{"formula": "bare TiN(100) surface", "case": "reaction OctSH → C8H17S* + H* (by S-H scission, with the H going to the surface's N; OctSH = 1-octanethiol), 1.78 nm² cell", "xc": "RPBE//r2SCAN+rVV10", "remark": "not checked against measurements", "energy change of reaction from isolated reactants to adsorbed products [eV]": 0.58}
{"formula": "Ni-doped polar orthorhombic HfO₂ (Pca2₁) with Ni on 6.25% of cation sites and charge-compensating vacancies on 3.12% of O sites", "case": "stress-free, one quasi-random Hf30Ni2O62 cell, uniform polarization reversal through the tetragonal structure", "xc": "DFT-LDA", "remark": "not checked against measurements; the tetragonal structure is distorted", "energy barrier for polarization reversal [meV per formula unit]": 60.2, "ΔE between final and initial polarization states, E_final − E_initial, with dopants kept on their original sites [meV per formula unit]": 8.4, "P_s = ΔP/2 along the c axis [μC/cm²]": 48.5}
{"formula": "reaction Ru(acac)2(CO)2* → Ru(acac)2(CO)* + CO* on Ru(0001) precovered with 7.5 H per nm²", "case": "1.59 nm² cell, acac: acetylacetonate", "xc": "rev-vdW-DF2", "r(Ru···C) of the scissile bond in the transition structure [Å]": 2.54, "imaginary frequency of the transition state (magnitude, rigid slab) [cm-1]": 102, "transition-state net Bader charge of the adsorbate [e]": -1.04, "ZPVE correction to the forward barrier height [eV]": -0.02}
{"formula": "CaPdPb", "sg": "Pnma", "case": "r2SCAN structure, axes b < a < c", "xc": "PBEsol + Boltzmann transport with a constant mean free path", "remark": "not checked against measurements", "transverse Lorentz-force magnetoresistance Δρ/ρ (mean over three axes, B × MFP = 100 T nm) [%]": 2.7, "transverse Lorentz-force magnetoresistance Δρ/ρ (mean over three axes, B × MFP = 1000 T nm) [%]": 50, "longitudinal orbital MR ratio [ρ(B) − ρ(0)]/ρ(0) at Bℓ = 100 T nm, three-axis mean [%]": 1.0, "longitudinal orbital MR ratio [ρ(B) − ρ(0)]/ρ(0) at Bℓ = 1000 T nm, three-axis mean [%]": 17}
{"formula": "amorphous InGaZnO4 of low density (5.24 g/cm³)", "case": "In atom (bonded to 5 O; 2.59 Å from the defect) at interstitial H (charge +1; as a hydroxyl; nearest metals In at 2.6 Å, In at 2.6 Å, In at 2.9 Å, Ga at 3.1 Å and In at 3.1 Å)", "xc": "HSE06 on r2SCAN geometries", "remark": "such values missed their lab check, which had only other elements; a learned potential made the glass", "¹¹⁵In NQCC (C_Q) [MHz]": 228}
{"formula": "hydroxylated (1̄11) surface of monoclinic HfO₂, bearing 2.3 terminal and 2.3 bridging OH groups per square nanometre", "case": "reaction O-H* + Si(nPr)Cl3 → O-Si(nPr)Cl2* + HCl (first ligand exchange), 1.31 nm² cell", "xc": "rev-vdW-DF2//r2SCAN+rVV10", "remark": "not checked against measurements; that state lies past the path's highest saddle", "adsorption energy of the reactant before it reacts (negative values mean binding) [eV]": -1.13}
{"formula": "reaction Rh(EtCp)(chd)* + O* → Rh(EtCp)* + cyclo[CH(O)CH2CH2CHCHCH]* on Rh(111)", "case": "chd: 1,3-cyclohexadiene", "xc": "r2SCAN+rVV10//rev-vdW-DF2", "remark": "this method puts whole depositions too far uphill; the slab's lower magnetic state isn't used", "energy of reaction with all species adsorbed separately [eV]": -1.78}
{"formula": "the aqueous cleavage of the Si-Si bond of Si(OH)-Si at a corner of a ten-atom cage cut from silicon and capped with H, as on a (111) face (a cluster model of silicon) by F⁻", "case": "3 further explicit waters, etchant at 1 mol/L, associative path", "xc": "ωB97M-V/SMD//B3LYP-D4", "remark": "this method missed its lab check", "Gibbs energy change ΔG for forming the prereaction complex from the separated reactants at 25 °C [kJ/mol]": 18.9, "G(TS1) − G(separated reactants) for Si–F formation at 25 °C [kJ/mol]": 40.3, "relative free energy ΔG of the adduct IM1 at 25 °C (separated reactants taken as zero) [kJ/mol]": 31.8, "ΔG(separated reactants → Int2) at 25 °C, with the bond cleaved and a new substituent on the central atom [kJ/mol]": 45.9, "Gibbs free energy of TS3 (H transfer) relative to the separated reactants at 25 °C [kJ/mol]": 64.1, "G_rel of the product complex (25 °C, reference: infinitely separated reactants) [kJ/mol]": -47.0}
{"formula": "α-aluminium oxide", "case": "point defect Hf(Al), charge 0, spin 1/2, about C3 symmetry, nucleus: O with 3 Al at 1.83 to 1.96 Å and 1 Hf at 2.03 Å, 2.03 Å from the atom with the most spin, mean of 3 alike", "xc": "r2SCAN on HSE06 geometries", "remark": "in a test radical the isotropic part was over 25% off the all-electron value", "isotropic hyperfine interaction with the oxygen-17 nucleus [MHz]": -1.88, "oxygen-17 anisotropic hyperfine constant b, defined by A∥ = a + 2b [MHz]": -3.22}
{"formula": "monoclinic ZrO2", "sg": "P21/c", "case": "Si on Zr's site, net spin 1 μB at charge -1 and 0 μB at charge -2", "xc": "HSE06 hybrid DFT", "configuration coordinate displacement ΔQ for the -1/-2 transition [amu^½ Å]": 1.72, "maximum ionic displacement between the -1 and -2 charge states [Å]": 0.14}
{"formula": "one Cl2 molecule on free-standing monolayer h-BN with a ten-atom hole (two fused rings) whose 8 rim atoms each carry one H", "case": "the relaxed defect's two sides differ, and one is called the upper, in its physisorption well on the upper side", "xc": "HSE06-D3(BJ) on r2SCAN+rVV10 geometries", "remark": "the molecule can also react with the sheet", "calculated HOMO–LUMO gap at the Γ point in a periodic sheet of 94 atoms [eV]": 3.59}
{"formula": "gaseous Mo(CO)(PH3)", "case": "name: carbonyl(phosphine)molybdenum", "xc": "binary-encounter-Bethe (BEB) theory on Hartree-Fock orbitals with an ωB97M-V threshold", "remark": "not checked against measurements; Hartree-Fock's electronic state may differ from DFT's; a ground state's spin is unsure", "peak electron-impact total ionization cross section (TICS) [Å²]": 14.3, "peak position of the electron-impact ionization cross section [eV]": 68}
{"formula": "gas-phase reaction SbH2(nPr) → SbH2 + nPr", "xc": "PBE0-D3(BJ)", "bond strength as the dissociation enthalpy at T = 298 K [kJ/mol]": 222.0, "reaction entropy at 298 K and 1 bar [J/(mol K)]": 177}
{"formula": "the reaction Al(acac)Cl* → AlCl* + acac* on Al/Ni-terminated NiAl(110)", "case": "acac: acetylacetonate", "xc": "harmonic transition-state theory on rev-vdW-DF2", "remark": "this method missed its lab check on barriers", "log10 of the forward rate constant in s⁻¹ at 200 °C": -3.9, "log10 of the forward rate constant in s⁻¹ at 300 °C": -0.9, "log10 of the forward rate constant in s⁻¹ at 400 °C": 1.1, "log₁₀(k_−1/s⁻¹), reverse step, per site with θ = 1 for each reacting adsorbate, T = 300 °C": 7.6}
{"formula": "Sc-doped polar orthorhombic HfO₂ (Pca2₁) with Sc on 18.8% of cation sites and charge-compensating vacancies on 4.69% of O sites", "case": "stress-free, one quasi-random Hf26Sc6O61 cell", "xc": "r2SCAN meta-GGA", "remark": "not checked against measurements; the polar phase is strongly distorted; a more distorted form of the stress-free polar phase is lower", "bulk modulus (Voigt–Reuss–Hill average) [GPa]": 199, "arithmetic mean of the Voigt and Reuss shear moduli [GPa]": 86}
{"formula": "zincblende SiGe", "case": "point defect Os(Si), an ordered alloy, in its lowest form at each charge", "xc": "HSE06 hybrid DFT", "remark": "the same atoms are lower as another defect; not checked against measurements", "Ω_rel at q = 0 [Å^3]": 0.1, "strain derivative of the formation energy in charge state 0 under tensile biaxial strain in the (001) plane [meV/%]": -1, "strain derivative of the defect formation energy under uniaxial tension along [110], charge state 0 [meV/%]": 0}
{"formula": "CF₃C(O)₂CHC(CF₃)O* fragmentation step giving CHC(CF₃)O* + CF₃C(O)O* on an Ir(111) slab", "xc": "RPBE//rev-vdW-DF2", "remark": "not checked against measurements", "energy of reaction with all species adsorbed separately [eV]": -1.38}
{"formula": "Li₂AgGe", "sg": "R3̄m", "case": "r2SCAN structure", "xc": "r2SCAN + Boltzmann transport with a constant mean free path", "remark": "this method missed its lab check; so anisotropic that a polycrystal's value can lie far from the mean", "apparent Hall density at T = 295 K based on the magnitude of the average R_H [×10²² cm⁻³]": 1.46, "Hall mobility per nm of mean free path at 295 K [cm²/(V s)]": 1.87}
{"formula": "the gas-phase reaction [InH2(NMe2)]2 → 2 InH2(NMe2)", "xc": "a collision-limit estimate on PBE0-D3(BJ)", "remark": "not checked against measurements", "log10 of the upper limit to the high-pressure-limit rate constant (s⁻¹) at 200 °C": -1.5, "log10 of the upper limit to the high-pressure-limit rate constant (s⁻¹) at 300 °C": 2.1, "log10 of the upper limit to the high-pressure-limit rate constant (s⁻¹) at 400 °C": 4.7}
{"formula": "C impurity at the fcc Cu Σ9[11̄0](111)/(1̄1̄5) asymmetric tilt grain boundary", "case": "one solute atom per 1.00 nm²", "xc": "RPBE", "remark": "only its sign in r2SCAN was checked against measurements", "change in ideal work of separation per segregant atom, Rice-Wang thermodynamic model, segregant at its most favourable site on either fracture surface (negative if embrittling) [eV]": -0.34}
{"formula": "parallel bilayer of Bi2Se3 on InSe in AbbA BcAbC stacking", "case": "sites lettered from the bottom, anions in capitals, strained to a common lattice", "xc": "DFT-LDA", "remark": "not checked against measurements", "valence band edge referenced to the upper vacuum level [eV]": -5.738, "energy of the conduction band bottom with the top-side vacuum level set to zero [eV]": -5.083}
{"formula": "cyclo[CCHCHCHCHCH](ads) on Mo(110)", "xc": "RPBE//rev-vdW-DF2", "remark": "the same calculation in rev-vdW-DF2 missed its lab check", "formation energy relative to CH₄(g) and H₂(g) [eV]": 6.87}
{"formula": "second transition state in the aqueous cleavage of the Si-H bond of Si(OSiH3)3-H (a cluster model of silicon's native oxide) by NH3", "case": "3 further explicit waters, etchant at 1 mol/L, associative path; at this point: Si-H breaks and 3 H transfers", "xc": "ωB97M-V/SMD//B3LYP-D4", "WBI(Si–H_leaving)": 0.41, "IAO atomic charge at the Si centre [e]": 1.68, "leaving H atom charge (IAO) [e]": -0.26}
{"formula": "elemental silicon", "case": "Nᵢ–Oᵢ pair, charge 0, spin 1/2, about Cs symmetry, nucleus: Si with 1 O at 1.64 Å, 1 N at 1.74 Å and 2 Si at 2.32 to 2.33 Å, 2.94 Å from the atom with the most spin", "xc": "HSE06 hybrid DFT", "remark": "this charge is never the stable one; the isotropic part lacks core polarization", "smallest-magnitude principal value of the ²⁹Si hyperfine tensor [MHz]": -28.7, "²⁹Si A-tensor principal component of second-largest magnitude [MHz]": -29.0, "silicon-29 hyperfine interaction along the principal axis of strongest coupling [MHz]": -35.0}